ωB97M-V/SMD//B3LYP-D4 with no outer waters gives the [Zr(O₂)(OH)₃(H₂O)]⁻ anion in water (roughly trigonal prismatic, singlet, ligand bound by 2 O; ligand, in any protonation state: peroxide) a WBI between Zr and the ligand's donor O of 0.66, a minimum Zr–OH Wiberg bond order of 0.71, a WBI_max(Zr–OH) of 0.72 and a Zr–OH₂ bond order (Wiberg) of 0.23.